At the harmonic transition-state theory on r2SCAN+rVV10//rev-vdW-DF2 level, the reaction AlHCl* → AlH* + Cl* on Al-terminated D023-ZrAl3(110) (remark: the same calculation in rev-vdW-DF2 missed its lab check on barriers) shows a log10 of the forward rate constant in s⁻¹ (200 °C) of 9.9, a log10 of the forward rate constant in s⁻¹ (300 °C) of 10.4, a log10 of the forward rate constant in s⁻¹ (400 °C) of 10.8 and a log10 of the backward rate constant in s⁻¹ (300 °C, per site at unit coverages) of 9.7.
According to DFT-r2SCAN, Si solute diffusion along the fcc-Ir Σ7 (321)/[-111] symmetric tilt GB (remark: this method missed its lab check) has an energy of the substitutional Si above the most stable state of Si there of 0.00 eV, an energy of the pair of substitutional Si and a vacancy on Ir sites above the most stable state of Si there of 1.09 eV and an energy of the Si interstitial or interstitialcy above the most stable state of Si there of 0.22 eV.
According to DD-RSH-CAM, a Pt atom occupying a Sc lattice site (Pt_{Sc}) in ordered Sc0.125Al0.875N (space group Cm) (atomically ordered alloy) (remark: a further charge may be stable) has a lowest stable charge of -3 e.
According to TASK, interstitial H near the interface of Si3N4 on the polar faces of GaN (5.0 Å into the amorphous Si3N4 from interface 1, the Ga face, (0001), of GaN against Si3N4, bonded to 1 N at charge +1, bonded to 1 Si at charge -1) (remark: one site in one model; its depth differs with its charge; the same calculation in HSE06 missed its lab check) has a transition level above valence band of GaN (+1/-1) of 2.55 eV.